First-principles data

| Crystal | Theory | Remark | Result |
|---|---|---|---|
| amorphous Si85Al15 oxynitride with 52% N | r²SCAN with HSE06's shift | a learned potential made the glass | calculated Tauc gap 5.18 eV; refractive index at 633 nm 1.823 |
| amorphous Co0.65Fe0.21B0.14 | r2SCAN | a learned potential made the glass | density 8.249 g/cm³; mean coordination 12.3; mean bond length 2.454 Å; formation energy 0.0332 eV/atom |
| amorphous Zr0.89Sr0.11O1.89 | r²SCAN+rVV10 | a learned potential made the glass | density 5.305 g/cm³; Young's modulus 126 GPa; mean coordination of the cations 6.49; mean bond length 2.184 Å; formation energy -3.64 eV/atom |
| amorphous Al0.54Si0.21Zr0.14Mg0.11O1.62 | r²SCAN+rVV10 | a learned potential made the glass | density 3.327 g/cm³; Young's modulus 117 GPa; mean coordination of the cations 4.73; mean bond length 1.864 Å; formation energy -3.18 eV/atom |
| amorphous Ge45S33Te22 | r2SCAN | a learned potential made the glass | static dielectric constant 19.2 |
| amorphous Al0.55Si0.36La0.09O1.68 | r2SCAN | a learned potential made the glass | formation energy -3.097 eV/atom |
| amorphous Zn76Mg24 oxide | r2SCAN | a learned potential made the glass | static dielectric constant 11.5 |
| amorphous La0.58Ti0.08Te0.34O1.71 | r2SCAN | a learned potential made the glass | static dielectric constant 19.6 |